Computed values

We ran r2SCAN on O vacancy with 2 added F atoms near the amorphous HfO2/amorphous InGaZn4O7 interface (at a depth of 6.7 Å in amorphous InGaZn4O7 from interface 1) (remark: one site in one model; a lower structure may be missing; a nearby site is lower; a lower state of another sort isn't counted; not checked against measurements) and found that its binding energy (positive if bound) relative to 2 separate atoms of interstitial F 6.1 Å into the amorphous InGaZn4O7 (Fermi level at the VBM of amorphous InGaZn4O7) is 1.20 eV, its binding energy (positive if bound) relative to 2 separate atoms of interstitial F 6.1 Å into the amorphous InGaZn4O7 (Fermi level at mid-gap of amorphous InGaZn4O7) is 1.20 eV and its binding energy (positive if bound) relative to 2 separate atoms of interstitial F 6.1 Å into the amorphous InGaZn4O7 (Fermi level at the CBM of amorphous InGaZn4O7) is 1.20 eV.